Simulation summary

Q: What does rev-vdW-DF2 give for adsorbed CH3CH2CHCH2 on Ru(0001)?
A: The closest C(ads)–Ru(surf) contact is 2.16 Å, the C–H bond distance in the adsorbate is 1.15 Å and the largest C-C bond length inside the adsorbate is 1.52 Å.

Q: What does rev-vdW-DF2 give for Hacac adsorbed on Ru/Si-terminated CsCl-type RuSi(110) (Hacac: acetylacetone (enol))?
A: The closest C(ads)–Ru(surf) contact is 2.23 Å, the closest O(ads)–Si(surf) contact is 1.73 Å, the largest C-C bond length inside the adsorbate is 1.52 Å and the longest C-O bond length in the adsorbate is 1.46 Å.

Q: What does rev-vdW-DF2 give for CF adsorbed on bare RuAl(110) (coverage 1.00 per nm², intact) (remark: at best metastable, as a reacted form is lower in r2SCAN+rVV10)?
A: The shortest bond length between an C atom of the adsorbate and an Ru atom of the surface is 1.93 Å.